tetragonal CuMg$_{2}$InSe$_{4}$ (#121); r2SCAN+rVV10; net magnetic moment 0.00 μB/atom